| formula | symmetry | functional | result |
|---|---|---|---|
| RhYSe | F-43m, #216 | GGA-PBEsol | Voigt–Reuss–Hill shear modulus 38.55 GPa; isotropic Young's modulus in the Voigt–Reuss–Hill (VRH) scheme 103.7 GPa; single-crystal elastic constant C11 162.2 GPa; single-crystal elastic constant C12 86.01 GPa; single-crystal elastic constant C44 38.86 GPa; Poisson's ratio (Voigt–Reuss–Hill average) 0.345 |
| Ru2Ti2C3N | Cmmm, #65 | PET-MAD-S 1.6 (machine-learned potential) | Voigt–Reuss–Hill shear modulus 113.5 GPa; isotropic Young's modulus in the Voigt–Reuss–Hill (VRH) scheme 295.4 GPa; Poisson's ratio (Voigt–Reuss–Hill average) 0.301; polycrystalline longitudinal sound velocity 7.463 km/s; speed of sound (shear waves, polycrystal) 3.979 km/s; elastic Debye temperature θD 612.8 K |
| Fe4CoNiB4 | C2/m | PET-OMat-S (machine-learned potential) | Voigt–Reuss–Hill shear modulus 118.2 GPa; isotropic Young's modulus in the Voigt–Reuss–Hill (VRH) scheme 302.2 GPa; highest Γ-point phonon frequency of the simulation cell 793.2 1/cm; Poisson's ratio (Voigt–Reuss–Hill average) 0.279; polycrystalline longitudinal sound velocity 7.247 km/s; speed of sound (shear waves, polycrystal) 4.015 km/s |
| ScGaAl2N4 | P3m1 | PET-OMat-S (machine-learned potential) | Voigt–Reuss–Hill shear modulus 83.76 GPa; isotropic Young's modulus in the Voigt–Reuss–Hill (VRH) scheme 214.9 GPa; single-crystal elastic constant C11 297.9 GPa; single-crystal elastic constant C12 107.4 GPa; single-crystal elastic constant C13 97.21 GPa; single-crystal elastic constant C33 287.7 GPa |
| Hf3SSe5 | P31m, #157 | PET-OMAD-S+D3(BJ) (machine-learned potential) | Voigt–Reuss–Hill shear modulus 32.48 GPa; isotropic Young's modulus in the Voigt–Reuss–Hill (VRH) scheme 77.93 GPa; single-crystal elastic constant C11 114.8 GPa; single-crystal elastic constant C12 22.93 GPa; single-crystal elastic constant C13 15.66 GPa; single-crystal elastic constant C33 66.24 GPa |
| ordered Ga0.2Sc0.6In0.2N | Imm2, #44 | PET-OMAD-S (machine-learned potential) | Voigt–Reuss–Hill shear modulus 109.4 GPa; isotropic Young's modulus in the Voigt–Reuss–Hill (VRH) scheme 277.0 GPa; Poisson's ratio (Voigt–Reuss–Hill average) 0.267; polycrystalline longitudinal sound velocity 7.688 km/s; speed of sound (shear waves, polycrystal) 4.337 km/s; elastic Debye temperature θD 643.5 K |
| GaNaSiO4 | I-4, #82 | MACE-MPA-0 (machine-learned potential) | Voigt–Reuss–Hill shear modulus 28.02 GPa; isotropic Young's modulus in the Voigt–Reuss–Hill (VRH) scheme 71.03 GPa; single-crystal elastic constant C11 90.44 GPa; single-crystal elastic constant C12 25.09 GPa; single-crystal elastic constant C13 41.00 GPa; single-crystal elastic constant C33 64.24 GPa |
| InAl5P6 | C222 | GFN1-xTB (tight binding) | Voigt–Reuss–Hill shear modulus 33.16 GPa; isotropic Young's modulus in the Voigt–Reuss–Hill (VRH) scheme 85.88 GPa; Poisson's ratio (Voigt–Reuss–Hill average) 0.295; calculated Vickers hardness (empirical relation) 5.007 GPa; polycrystalline longitudinal sound velocity 6.497 km/s; speed of sound (shear waves, polycrystal) 3.503 km/s |